Ba4Mg8SnBiAs6 in I-42m was studied in PET-OMat-S (machine-learned potential), where its bulk modulus B equals 39 GPa.
Within HSE06+D3(BJ), C14H8Se2 in P2_1/c is found to have a bulk modulus B of 10 GPa.
HfZrN2O in I4mm was studied in HSE, where its bulk modulus B equals 168 GPa.
C24H15F6O8PTe8 in P-1 was studied in r2SCAN+D3(BJ) (remark: doubtful: the cell is unstable against strain in DFT), where its bulk modulus B equals 16 GPa.
ScHf2TiC4 in P2/m was studied in PET-OMAD-S (machine-learned potential), where its bulk modulus B equals 210 GPa.
Within MACE-MPA-0 (machine-learned potential), Al6TeO12 in R-3 is found to have a bulk modulus B of 221 GPa.
antifluorite dipotassium monoxide was studied in HSE, where its bulk modulus B equals 31 GPa.
Within GGA-PBEsol, Sc2HfPd in P4/mmm is found to have a bulk modulus B of 97 GPa.